Calculated properties

Formula  Space group  Case  Functional  Remark  Distance from the In atom to its nearest neighbour, O (charge +3) [Å]  Displacement of the In atom from the lattice site (charge +3) [Å]  Distance from the In atom to its nearest neighbour, O (charge +2) [Å]  Displacement of the In atom from the lattice site (charge +2) [Å]  Distance from the In atom to its nearest neighbour, O (charge +1) [Å]  Displacement of the In atom from the lattice site (charge +1) [Å]
monoclinic ZrO2  P21/c  In on Zr's site  HSE  this charge state isn't settled  2.12  0.34  2.11  0.40  2.10  0.22